Task: estimate the r2SCAN+rVV10 result for LiBiSe2 (Fd-3m).
Answer: bulk modulus B0 42 GPa

Q: What does r²SCAN give for Zr2V2C3 (C2/m)?
A: The ΔEf is -0.8 eV atom⁻¹.